transition-state theory on rev-vdW-DF2//r²SCAN+rVV10 (no better than guessing on published processes) predicts that the initial uptake of MoCl5 after the inhibitor butylphosphonic acid (100 Pa; a layer with a one-molecule gap in each cell wherever it stays) on clean Mo(110) vs. amorphous Ta2O5 with 4.7 OH/nm² (gas-phase precursor at a pressure of 10 Pa) (remark: this method missed its lab check on sticking probabilities; first steps on ideal surfaces, not a film's selectivity; one patch of a glass that a learned potential made; the limits are for a further step that takes 1 s or no time; the slab has a lower form; this approach missed its lab check on selectivity; uptake on Ta2O5 is rough) has a lower limit of log10 of the uptake rate on Mo(110) over that on Ta2O5 (250 °C) of -4.1 and a upper limit of log10 of the uptake rate on Mo(110) over that on Ta2O5 (250 °C) of 1.1.